Simulation summary

Within rVV10, Ac2SiBr2 (P-3m1, #164) (remark: without LO-TO splitting) is found to have a highest phonon wavenumber at q = 0 (without LO–TO splitting) of 250 cm⁻¹.
Within PBEsol, Fr2NaAsBr6 (Fm-3m, #225) (remark: without LO-TO splitting) is found to have a highest phonon wavenumber at q = 0 (without LO–TO splitting) of 186 cm⁻¹.
Cu2CrSe4 (P-42m, #111) was studied in rev-vdW-DF2 (remark: without LO-TO splitting), where its highest phonon wavenumber at q = 0 (without LO–TO splitting) equals 361 cm⁻¹.
Within PBEsol, Fe3Pt (I4/mmm, #139) (remark: without LO-TO splitting) is found to have a highest phonon wavenumber at q = 0 (without LO–TO splitting) of 291 cm⁻¹.
Within PET-MAD-S 1.6+D3(BJ) (machine-learned potential), YInSe3 (R3c, #161) (remark: without LO-TO splitting) is found to have a highest phonon wavenumber at q = 0 (without LO–TO splitting) of 212 cm⁻¹.
Within PET-MAD-S 1.6 (machine-learned potential), PtPdSi2 (Pmc21, #26) (remark: without LO-TO splitting) is found to have a highest phonon wavenumber at q = 0 (without LO–TO splitting) of 389 cm⁻¹.
MgSc4PdCu2 (R-3m, #166) was studied in PBEsol (remark: without LO-TO splitting), where its highest phonon wavenumber at q = 0 (without LO–TO splitting) equals 298 cm⁻¹.
CdCo2F6 (P-31m, #162) was studied in MACE-MPA-0 (machine-learned potential) (remark: without LO-TO splitting), where its highest phonon wavenumber at q = 0 (without LO–TO splitting) equals 438 cm⁻¹.
CaNi4Si2 (P42/mnm, #136) was studied in PBEsol (remark: without LO-TO splitting), where its highest phonon wavenumber at q = 0 (without LO–TO splitting) equals 391 cm⁻¹.
SrIr2Si2 (P4/nmm, #129) was studied in MACE-MPA-0 (machine-learned potential) (remark: without LO-TO splitting), where its highest phonon wavenumber at q = 0 (without LO–TO splitting) equals 329 cm⁻¹.
Within MACE-MPA-0 (machine-learned potential), TiMnPtAl (F-43m, #216) (remark: without LO-TO splitting) is found to have a highest phonon wavenumber at q = 0 (without LO–TO splitting) of 295 cm⁻¹.
Within SevenNet-l3i5 (machine-learned potential), Rh3Sn4 (C2/m, #12) (remark: without LO-TO splitting) is found to have a highest phonon wavenumber at q = 0 (without LO–TO splitting) of 206 cm⁻¹.
Within PBEsol, Co4NiCu2 (R3m, #160) (remark: without LO-TO splitting) is found to have a highest phonon wavenumber at q = 0 (without LO–TO splitting) of 302 cm⁻¹.
Ag5Al6 (C2/m, #12) was studied in EAM (force field) (remark: without LO-TO splitting), where its highest phonon wavenumber at q = 0 (without LO–TO splitting) equals 287 cm⁻¹.
Sn3Te2S2 (C2/m, #12) was studied in PET-OMAD-S (machine-learned potential) (remark: without LO-TO splitting), where its highest phonon wavenumber at q = 0 (without LO–TO splitting) equals 240 cm⁻¹.
Within PET-MAD-S 1.6 (machine-learned potential), NaPdTl2F6 (I4/mmm) (remark: without LO-TO splitting) is found to have a highest phonon wavenumber at q = 0 (without LO–TO splitting) of 531 cm⁻¹.
Within PET-OMAD-S (machine-learned potential), BaRu2BP (I4mm, #107) (remark: without LO-TO splitting) is found to have a highest phonon wavenumber at q = 0 (without LO–TO splitting) of 540 cm⁻¹.
Ag3In2Sn2 (C2/m, #12) was studied in PBEsol (remark: without LO-TO splitting), where its highest phonon wavenumber at q = 0 (without LO–TO splitting) equals 154 cm⁻¹.
Within MACE-MPA-0 (machine-learned potential), Sc5CoAg4 (P4/mmm, #123) (remark: without LO-TO splitting) is found to have a highest phonon wavenumber at q = 0 (without LO–TO splitting) of 227 cm⁻¹.
Within PET-OMAD-S (machine-learned potential), Zr2TiSi2 (P4/mbm, #127) (remark: without LO-TO splitting) is found to have a highest phonon wavenumber at q = 0 (without LO–TO splitting) of 414 cm⁻¹.
YScIrNi (F-43m, #216) was studied in MACE-MPA-0 (machine-learned potential) (remark: without LO-TO splitting), where its highest phonon wavenumber at q = 0 (without LO–TO splitting) equals 207 cm⁻¹.
Within PBEsol, CrMnCoSi (F-43m, #216) (remark: doubtful; without LO-TO splitting) is found to have a highest phonon wavenumber at q = 0 (without LO–TO splitting) of 370 cm⁻¹.
WRh3 (Pm-3m, #221) was studied in PET-OMAD-S (machine-learned potential) (remark: without LO-TO splitting), where its highest phonon wavenumber at q = 0 (without LO–TO splitting) equals 219 cm⁻¹.
La2InGe (Amm2, #38) was studied in PET-OMat-S (machine-learned potential) (remark: without LO-TO splitting), where its highest phonon wavenumber at q = 0 (without LO–TO splitting) equals 158 cm⁻¹.